{"formula": "TiVCrMn intermetallic", "sg": "P4mm", "xc": "r²SCAN", "elastic stiffness C11 [GPa]": 197, "elastic stiffness C12 [GPa]": 8.0, "elastic stiffness C13 [GPa]": 40.8, "elastic stiffness C33 [GPa]": 172, "elastic stiffness C44 [GPa]": 58.0, "elastic stiffness C66 [GPa]": 43.2}
{"formula": "cesium cerium magnesium selenide (Cs2Ce2MgSe6)", "sg": "C2/m", "xc": "r2SCAN+rVV10", "shortest Mg–Se distance [Å]": 2.81, "shortest Ce–Se distance [Å]": 2.85, "shortest Cs–Se distance [Å]": 3.59}
{"formula": "LaMgZnGa2", "sg": "I-4m2", "xc": "r²SCAN", "interband contribution to ε_2 at 3 eV": 16, "interband contribution to ε_2 at 5 eV": 7.1}
{"formula": "CaAuScTe3", "sg": "P21/m", "xc": "r2SCAN+rVV10", "elastic stiffness C11 [GPa]": 64.1, "elastic stiffness C12 [GPa]": 25.4, "elastic stiffness C13 [GPa]": 35.2, "elastic stiffness C22 [GPa]": 94.3, "elastic stiffness C23 [GPa]": 33.1, "elastic stiffness C33 [GPa]": 69.8}
{"formula": "Al17O21N3", "sg": "P1", "xc": "r²SCAN", "G [GPa]": 133, "Young modulus [GPa]": 332, "Poisson's ratio ν": 0.25, "mass density [g cm⁻³]": 3.70, "bulk modulus [GPa]": 222, "universal anisotropic index": 0.77}
{"formula": "Li8N2Po", "sg": "I4_1md", "xc": "r²SCAN", "band gap E_g neglecting spin-orbit coupling (r2SCAN) [eV]": 2.47}
{"formula": "Sr2Pd3Zn", "sg": "P63/mmc", "xc": "r²SCAN", "average Bader charge of Sr [e]": 1.28, "average Bader charge of Pd [e]": -0.86, "average Bader charge of Zn [e]": 0.01}
{"formula": "Mg2Y Laves phase", "xc": "r²SCAN", "reflectance dip wavelength [nm]": 570, "dip reflectivity R_dip [%]": 45}
{"formula": "CNZr4", "sg": "Imma", "xc": "r²SCAN", "elastic stiffness C44 [GPa]": 98.0, "elastic stiffness C55 [GPa]": 102, "elastic stiffness C66 [GPa]": 21.2}
{"formula": "C14H26CuO20S2", "sg": "P-1", "xc": "HSE06", "theoretical energy band gap [eV]": 3.49}
{"formula": "ScPd5Ga intermetallic", "sg": "P4/mmm", "xc": "r²SCAN", "occupation n_4p per Ga atom": 2.1, "band center ε_4p − E_F of occupied Ga states [eV]": -3.03}
{"formula": "zirconium indium germanide (Zr4InGe7)", "sg": "I-4m2", "xc": "r²SCAN", "resistivity–mean free path product along the worst axis [×10⁻¹⁶ Ω m²]": 75.4}
{"formula": "Hf4NiGa intermetallic", "sg": "P4/mcc", "xc": "r²SCAN", "site-projected magnetic moment of Hf [μB]": 0.06}
{"formula": "N2O2RaSi2", "sg": "Pbcn", "xc": "r²SCAN", "volume [Å³/atom]": 13.8}
{"formula": "germanium monosulfide", "sg": "Imm2", "xc": "r2SCAN+rVV10 shifted to the HSE06 gap", "refractive index for 589 nm light polarised parallel to the a-axis": 3.16, "refractive index at 589 nm for light polarized along b": 3.24, "n (E ∥ c, λ = 589 nm)": 3.38, "experiment": "GeS (Pnma): refractive index 3.5 (single crystal, 298 K, zero-frequency limit, electronic part only), refractive index 3.267 (at 589 nm)"}
{"formula": "AsNiSb", "sg": "Pmn2_1", "xc": "r²SCAN", "elastic stiffness C44 [GPa]": 74.8, "elastic stiffness C55 [GPa]": 45.8, "elastic stiffness C66 [GPa]": 67.0}
{"formula": "strontium calcium iodide (Sr2CaI6)", "sg": "C2/m", "xc": "r2SCAN + SOC", "spin-orbit-induced spin splitting in the valence band [meV]": 0.00, "valence-band spin-splitting strength α_v [eV Å]": 0.00, "conduction band spin-splitting energy [meV]": 0.00, "conduction-band spin-splitting constant α [eV Å]": 0.00}
{"formula": "vanadium platinum carbide (V2PtC)", "sg": "R-3m", "xc": "r²SCAN", "interband contribution to ε_2 at 3 eV": 18, "interband contribution to ε_2 at 5 eV": 12}
{"formula": "Ba4Br3Sb", "sg": "P2/c", "xc": "r2SCAN+rVV10", "shortest Ba–Sb distance [Å]": 3.33, "shortest Ba–Br distance [Å]": 3.34}
{"formula": "RbGeON", "sg": "Pca21", "xc": "r²SCAN", "zz component of the Rb electric-field-gradient tensor in its principal axis system [×10²¹ V/m²]": -3.16, "asymmetry parameter of the electric field gradient at Rb": 0.96, "magnitude of C_Q(Rb) [MHz]": 10.2, "highest-frequency Rb NQR line [MHz]": 5.83, "zz component of the Ge electric-field-gradient tensor in its principal axis system [×10²¹ V/m²]": -6.41, "asymmetry parameter of the electric field gradient at Ge": 0.39}
{"formula": "GeIrTe", "sg": "P21", "xc": "r²SCAN", "shortest Ge–Ir distance [Å]": 2.44, "shortest Ir–Te distance [Å]": 2.60}
{"formula": "O8ScSe2V", "sg": "P2_1/c", "xc": "r²SCAN", "CBM effective mass [m_0]": 19.00}
{"formula": "sørensenite (Na4Be2SnSi6O18·2H2O)", "xc": "r²SCAN", "CBM effective mass [m_0]": 0.61}
{"formula": "Ba4GeP4", "sg": "P-43n", "xc": "r2SCAN+rVV10", "mean atoms-in-molecules (AIM) basin volume for Ba [Å³]": 29.1, "mean atoms-in-molecules (AIM) basin volume for Ge [Å³]": 15.4, "mean atoms-in-molecules (AIM) basin volume for P [Å³]": 37.3}